Computed values

## amorphous HfO2 surface bearing 6.7 OH groups per nm², reaction O-H* + Hf(NO3)4 → O-Hf(NO3)3* + HNO3 at a full inhibitor layer of bis(dimethylamino)dimethylsilane (bound by SiMe2(NMe2)2 + H* → SiC4H12N* + C2H7N; 1.7 per nm²), surface cell area 1.19 nm²
r2SCAN+rVV10 results
remark: an unconfirmed saddle; one patch of a glass that a learned potential made
shorter reacting H-O distance at the transition state: 0.99 Å
longer reacting H-O distance at the transition state: 2.33 Å
reacting Hf-O distance at the transition state, shortest of 3: 2.12 Å
d(Hf–O)_TS, longest of 3 reacting pairs: 3.69 Å

## bare TiN(100), reaction Mo(CO)6 → Mo(CO)5* + CO* at a full inhibitor layer of acetylacetone (enol) (bound by Hacac → C5H7O2* + ½ H2; 3.4 per nm²), less one molecule per cell,, 1.78 nm² cell
r2SCAN+rVV10 results
remark: not checked against measurements
ΔEr for forming the adsorbed products from the non-interacting reactants: -0.44 eV